First-principles data

Mn2ZnN [Cmcm, No. 63]
functional: r2SCAN+DMFT at 600 K with a fixed double counting
magnetic ions' share of the states at the poorer edge of the gap by DMFT, taken as 0 if there is no gap or a wide band sets it: 0.00 %
mean lasting moment of the Mn atoms by DMFT: 2.76 μB

spinel CdFe2O4 [Fd-3m]
functional: r2SCAN+U
largest atomic moment: 4.02 μB
magnetisation: 0.00 T
lead of parallel spins over the best other order: -19 meV per magnetic atom

CaMgPd [Pnma]
functional: DFT-r2SCAN
magnetic moment: 0.00 μB per atom

Cu3In(21-30) slab [P63/mmc, No. 194]
functional: DFT-r2SCAN
work function: 4.31 eV

SrMg5P4(0001) slab [P-3m1, No. 164]
functional: r2SCAN+rVV10
surface energy: 0.75 J/m²

Ca2NdFeO6 [Pc, No. 7]
functional: DFT-r2SCAN
remark: 4f levels left out
calculated band gap: 1.45 eV

Ti2VO4 [Fdd2, No. 43], transition: Curie
functional: HSE06 fit to orders
mean-field Curie temperature by the fit to orders in HSE06: 822 K
Curie-Weiss temperature by the fit to orders in HSE06: -783 K
magnon bandwidth by the fit to orders in HSE06: 322 meV
spin-wave stiffness by the fit to orders in HSE06: 1132 meV Å²

CaNbF6 [R-3m, No. 166]
functional: DFT-r2SCAN
remark: the magnetic order is undecided
largest atomic moment: 0.49 μB
magnetisation: 0.08 T
lead of parallel spins over the best other order: -1 meV per magnetic atom

Cu2NiO3 [Pmmn]
functional: r2SCAN+U
shear modulus: 65 GPa
Young's modulus: 166 GPa

Zn2OSe [I-42d]
functional: the relaxation of a second structure type (r2SCAN)
calculated change of the functional's gap to the α-NaFeO2-type form: -1.15 eV
change of volume to the α-NaFeO2-type form: -14.6 %

Mn4Al5 [C2/m, No. 12]
functional: DFT-r2SCAN
shear modulus: 77 GPa
Young's modulus: 183 GPa

chalcopyrite CuBSe2
functional: DFT-r2SCAN
volume: 16.9 Å³ per atom

K2CuVS4 [Fddd]
functional: DFT-r2SCAN
formation energy: -1.20 eV per atom

RbCuO2 [Cmcm]
functional: a learned potential, quasi-harmonic to first order, on a structure that the potential relaxed and DFT didn't
mean linear thermal expansion at 300 K by a learned potential: 19.6 10⁻⁶/K
mean Grüneisen parameter at 300 K by a learned potential: 0.97
thermal pressure coefficient at 300 K by a learned potential: 1.68 MPa/K
thermal expansion along a at 300 K by a learned potential: 52.1 10⁻⁶/K
thermal expansion along b at 300 K by a learned potential: 6.7 10⁻⁶/K
thermal expansion along c at 300 K by a learned potential: 0.0 10⁻⁶/K

Mn2AlN [P63/mmc, No. 194], double counting: fixed, bands: pbesol, kelvin: 600
functional: PBEsol+DMFT at 600 K with a fixed double counting, paramagnetic
paramagnet's gap by DMFT: 0.0 eV
lasting local moment by DMFT: 2.41 μB
largest instantaneous local moment along one axis by DMFT: 2.94 μB

NiBe4Zn [F-43m, No. 216]
functional: DFT-r2SCAN
formation energy: -0.23 eV per atom